Within r2SCAN, hydrogen at an interstitial site paired with a gallium vacancy in GaSb (charge -2, C3v symmetry, local vibrational mode: the 2nd highest of 2, a bend or wag of H across its bond to Sb, 2-fold degenerate) (remark: less sure, as it changed much with one k-point) is found to have a H→D isotope shift of the defect's harmonic vibrational frequency of -103.7 1/cm and a harmonic isotopic frequency ratio ω_H/ωD (D substituted for the H atom of the defect) of 1.365.

Within HSE06, an yttrium-on-hafnium substitution paired with an aluminum-on-zirconium substitution in HfZrO4 (Pc) (an ordered alloy, in its lowest form at each charge) (remark: it may have changed its form; not checked against measurements) is found to have a formation enthalpy change of the defect in charge state -2 with -2% equibiaxial strain in the (001) plane, Fermi energy at the valence-band edge of 21 meV and a formation energy change ΔE_form at the VBM for defect charge -2 (uniaxial stress ∥ [100], -1% strain) of -18 meV.

Within r2SCAN, an In atom (with a share of the trapped electrons; neighbours O at 2.10, 2.20, 2.27 and 2.29 Å; nearest metal In at 2.83 Å; 3.26 Å from the defect) at interstitial H (charge -1; as a hydroxyl; nearest metals In at 2.6 Å, In at 2.7 Å, In at 2.9 Å, In at 3.2 Å and In at 3.2 Å) in amorphous In2O3 (remark: a learned potential made the glass; metals trap two of the electrons, and in HSE06 such forms are almost never as stable as charge +1; includes a lasting rearrangement of the glass) is found to have an increase in s-electron count within the atomic sphere relative to the same atom without the defect of 0.12.

A Ga atom (neighbours O at 1.85, 1.88, 1.98 and 2.16 Å; H at 1.62 Å; nearest metal Ga at 2.83 Å; 1.62 Å from the defect) at an O vacancy holding one H (charge 0; as H on metal; the missing O was bonded to 3 Ga and 1 Zn; nearest metals Ga at 1.6 Å, Ga at 1.9 Å, Ga at 2.0 Å, Zn at 2.6 Å and Ga at 3.5 Å) in amorphous Ga-Zn oxide (Ga:Zn = 5:1) was studied in HSE06 on r2SCAN geometries (remark: not checked against measurements; a learned potential made the glass; this method's Ga and In couplings were 30 to 70% too small in two measured radicals; the isotropic part lacks core polarization; this form is never the stable one in HSE06), where its ⁶⁹Ga isotropic HFC constant equals 423 MHz, its ⁶⁹Ga hyperfine tensor eigenvalue closest to zero equals 403 MHz, its ⁶⁹Ga hyperfine principal value (intermediate in magnitude) equals 403 MHz and its ⁶⁹Ga hyperfine coupling Azz (largest-magnitude principal value) equals 464 MHz.

H2O2/HF oxidation of the Ge-Ge bond in GeH(OH)2-GeH3, a cluster model of germanium, in water (3 further explicit waters, etchant at 1 mol/L, its parts already together, multistep oxidation) was studied in r2SCAN-D4/SMD//B3LYP-D4 (remark: this method missed its lab check), where its relative free energy of the product complex (PC) at 25 °C, with the sum of the isolated reactants set to zero equals -364.1 kJ mol⁻¹.

A platinum-on-silicon substitution in 3C-SiC (3C polytype, charge +1, spin 1/2, about C1 symmetry, nucleus: Si with 4 C at 1.88 Å, 3.15 Å from the atom with the most spin) was studied in HSE06, where its spin density integrated over the atom's Voronoi cell equals 0.018 electrons, its s-orbital spin population in the atom's PAW sphere equals 0.001 electrons, its PAW-sphere p spin population of the atom equals 0.003 electrons and its d contribution to the site's PAW-sphere spin magnetisation equals 0.005 electrons.

Cleavage on the (100) plane of RuO2 (P42/mnm) (rutile-type structure, cut between atomic planes 0.50 Å apart, with O outermost on both sides) was studied in r2SCAN (remark: alternating moments, which are left out, would lower it), where its normal traction Tn at rigid opening δ = 0.15 Å equals 22.3 GPa, its normal traction Tn at rigid opening δ = 0.3 Å equals 33.7 GPa, its normal traction Tn at rigid opening δ = 0.45 Å equals 37.3 GPa, its normal traction Tn at rigid opening δ = 0.6 Å equals 36.1 GPa, its normal traction Tn at rigid opening δ = 0.8 Å equals 30.7 GPa and its normal traction Tn at rigid opening δ = 1.05 Å equals 22.2 GPa.

solid C8H24B2N2 (SMILES CC(C)(C)[NH+]1[BH2-][NH+](C(C)(C)C)[BH2-]1) (molecular crystal, space group Pbca, 4 formula units per primitive cell) was studied in PBE0-D4//rev-vdW-DF2 (remark: the same calculation in rev-vdW-DF2 missed its lab check on differences between like compounds; melting and decomposition are ignored), where its common logarithm of the equilibrium vapor pressure in Pa at 25 °C equals 2.1, its common logarithm of the equilibrium vapor pressure in Pa at 50 °C equals 3.1, its common logarithm of the equilibrium vapor pressure in Pa at 100 °C equals 4.8, its common logarithm of the equilibrium vapor pressure in Pa at 150 °C equals 6.0 and its temperature at which the vapour pressure of the solid reaches 1 Torr equals 299 K.

B on Si's site next to N on O's site in HfSiO4 (I41/amd) (charge +3, spin 1/2, about C1 symmetry, nucleus: Si with 4 O at 1.62 to 1.64 Å, 3.06 Å from the atom with the most spin) was studied in DD-PBE0 on HSE06 geometries (remark: the isotropic part lacks core polarization), where its isotropic ²⁹Si hyperfine parameter A_iso equals 0.07 MHz and its ²⁹Si anisotropic HFCC A_aniso (A∥ = A_iso + 2A_aniso) equals -0.47 MHz.

The band of the Zr-O stretch of OH bonded to Zr (mixed with the bend of OH bonded to Zr; 2 modes per cell) at the reacting site before the step Zr-O-H* + HfCl4 → Zr-O-HfCl3* + HCl (earlier: ZrCl4 binds at O-H and loses Cl as HCl, then H2O replaces the grafted group's Cl with OH, releasing HCl (three times)) on (101) surface of α-cristobalite SiO2 with 4.9 Q³ silanols/nm² (1.6 nm² cell) was studied in r2SCAN+rVV10 (remark: not checked against measurements; less sure, as it couples to atoms that were held), where its infrared intensity I⊥ (per cell, field perpendicular to the surface plane) equals 11 km/mol.

Within r2SCAN+rVV10, wurtzite-type AlN with calcium substituted on 8.33% and zirconium on 8.33% of the cation sites ((0001) film at -1% biaxial strain, one quasi-random Al40Ca4Zr4N48 cell, uniform polarization reversal through the layered hexagonal structure) (remark: this method missed its lab check; real films switch at far lower fields) is found to have an intrinsic coercive field for forward switching, from the steepest slope of the energy path of 35.5 MV/cm and an intrinsic coercive field from the maximum slope of the switching path, backward of 34.1 MV/cm.

Within B2GP-PLYP-D3(BJ)//ωB97X-D3(BJ), dissociative ionization of gas-phase PCl2(NiPr2) by electron impact to give PCl(NiPr2)⁺ + Cl + 2e⁻ (remark: not checked against measurements) is found to have a 0 K thermochemical threshold energy of 9.72 eV.